crystal & space group & system & method & remark & substitution energy [eV] \\
\hline
In$_{2}$BaO$_{4}$ & I4$_{1}$/amd & F$_{O}$ defect, 1 out of 16 & SevenNet-0+D3(BJ) (machine-learned potential) & - & -1.3 \\
stibnite Sb$_{2}$S$_{3}$ & - & Br$_{S}$ defect (3-fold site), 1 out of 24 & HSE06+D3(BJ) & doubtful: it includes the strain energy of another functional's geometry & 0.5 \\
Mo$_{2}$V$_{2}$Ge$_{3}$Si$_{5}$ & Amm2 & Fe$_{V}$ defect (next to 3 Ge and 7 Si), 1 out of 6 & HSE06 & - & 2.0 \\
Ag$_{2}$BeSiTe$_{4}$ & I$\bar{4}$ & Fe$_{Si}$ defect, 1 out of 4 & r2SCAN & - & 0.7 \\
InZn$_{3}$Pt$_{4}$Sr$_{2}$ & P$\bar{4}$m2 & Sn$_{In}$ defect, 1 out of 4 & r2SCAN+D3(BJ)-ATM & - & -0.1 \\
RhCuSe4 & P2/m & Zn substituting for Cu, 1 in 4 & AM05 & doubtful: it includes the strain energy of another functional's geometry & -0.2 \\
Ta8Ag & I4/mmm & In substituting for Ag, 1 in 5 & HSE06 & - & -0.8 \\
Sn7Ge4Si3 & Cm & As substituting for Ge (next to 3 Ge and 1 Sn), 1 in 12 & SevenNet-l3i5 (machine-learned potential) & - & 0.2 \\
ordered Ge$_{0.75}$Si$_{0.25}$ & Pmma & As$_{Ge}$ defect (site 1 of 3), 1 out of 24 & HSE06 & - & 0.7 \\
AlMoTi$_{2}$C$_{2}$ & P6$_{3}$mc & In$_{Al}$ defect, 1 out of 8 & PBEsol & - & 0.4 \\
Bi$_{4}$Ti & C2/c & Zr$_{Ti}$ defect, 1 out of 6 & HSE06 & - & -0.1 \\
YSc2N3 & Pmmn & Hf substituting for Sc (site 1 of 2), 1 in 8 & LDA & doubtful: it includes the strain energy of another functional's geometry & -0.8 \\
ordered In$_{0.25}$Al$_{0.75}$N & P2$_{1}$ & C$_{N}$ defect (site 1 of 4), 1 out of 16 & PBEsol & - & 4.7 \\
SrCsN$_{9}$ & C2/c & S$_{N}$ defect (site 2 of 5), 1 out of 36 & r2SCAN & - & 0.8 \\
ZnAg$_{4}$La & F$\bar{4}$3m & Li$_{Ag}$ defect, 1 out of 16 & r2SCAN+rVV10 & - & -0.3 \\
Cu$_{3}$N & Pm$\bar{3}$m & Sc$_{Cu}$ defect, 1 out of 24 & PBEsol & doubtful & -1.2 \\
Ga2AsSb & P1 & Sn substituting for Ga (site 4 of 4), 1 in 16 & HSE06 & doubtful & 1.4 \\
ScMgSe$_{2}$ & P$\bar{3}$m1 & S$_{Se}$ defect (next to 3 Mg and 3 Sc), 1 out of 18 & HSE06 & - & -0.3 \\
RuV$_{11}$ & C2/m & Fe$_{V}$ defect (site 3 of 5), 1 out of 22 & PBEsol & - & -0.7 \\
Cs2Li4AsSb & Pmm2 & Pb substituting for Li (next to 1 As, 3 Li and 2 Sb), 1 in 16 & SOGGA & doubtful & 1.4 \\
Ba$_{3}$Si$_{2}$As$_{4}$ & C2/c & Sb$_{As}$ defect (next to 2 Si), 1 out of 16 & r2SCAN & - & 0.6 \\
NiZr$_{2}$Si$_{2}$ & C2/m & In$_{Si}$ defect (4-fold site), 1 out of 12 & r2SCAN+rVV10 & - & 1.9 \\
ZrHf$_{3}$S$_{7}$Se & P3m1 & P$_{S}$ defect (site 1 of 7), 1 out of 28 & vdW-DF & doubtful: it includes the strain energy of another functional's geometry & 2.8 \\
CuIn & C2/m & Pb substituting for In (next to 6 Cu and 6 In), 1 in 15 & PET-OMAD-S (machine-learned potential) & - & 0.8 \\